First-principles data

| crystal | symmetry | case | theory | remark | result |
|---|---|---|---|---|---|
| monoclinic ZrPtS₃Se | Pm, #6 | - | r²SCAN+rVV10 | - | bulk modulus 39 GPa |
| tetragonal ScSbS | P4/nmm, #129 | lattice fixed to that of ScAsS | WC | doubtful: the k-mesh, or the interpolation on it, may be too coarse | density of states within about 0.2 eV of the Fermi level 0.092 states/eV per atom |
| monoclinic Na₂Nb₂SeS₅ | Cm, #8 | - | PBEsol | - | formation energy -1.02 eV/atom |
| TiAgAl3 | P3m1 | - | EAM (force field) | - | volume 19.9 Å³/atom |